DFT results

| formula | system | method | remark | result |
|---|---|---|---|---|
| Cu in place of one Si atom 3.4 Å below the Si/Ti-terminated TiSi(210) surface | axes b < c < a | RPBE on rescaled rev-vdW-DF2 geometries | the same calculation in rev-vdW-DF2 missed its lab check on pure metals | reaction energy ΔE for host + Cu(s) → Cu-substituted host + Si(s) 1.33 eV; seg. energy (ref. like site at depth 5.0 Å, negative favors this site) 0.05 eV |
| one Sc atom replacing one Al atom 2.3 Å under the Al-terminated (001) face of theta-phase CuAl2 | - | rev-vdW-DF2 | this method missed its lab check on pure metals | reaction energy ΔE for host + Sc(s) → Sc-substituted host + Al(s) -0.57 eV; seg. energy (ref. like site at depth 4.7 Å, negative favors this site) 0.22 eV |